First-principles data

crystal  symmetry  theory  result
Cm2SiO4(CO3)  P-1  r2SCAN  E above hull 0.0 meV atom⁻¹; atomization energy per atom 6.58 eV per atom; density 8.03 g cm⁻³; total moment μ_tot 0.00 μB per formula unit; spin-orbit-corrected formation energy per atom -2.951 eV per atom
Li16Nb2ON8  R-3  r2SCAN shifted to the HSE06 gap  ordinary refractive index at 589 nm 2.23; index of refraction along c at a wavelength of 589 nm 2.21
C6H7NO3  P2_1/m  r2SCAN with spin–orbit coupling  spin-splitting energy ΔE (VB) 0.00 meV; valence-band spin-splitting strength αv 0.00 eV Å; spin-orbit-induced spin splitting in the conduction band 0.00 meV; spin-splitting coefficient αCB 0.00 eV Å
NaEuCu2F8  I422  r2SCAN+U  mean Bader atomic volume of sodium 8.0 Å3; mean Bader atomic volume of europium 14.1 Å3; mean Bader atomic volume of copper 10.1 Å3; mean Bader atomic volume of fluorine 13.5 Å3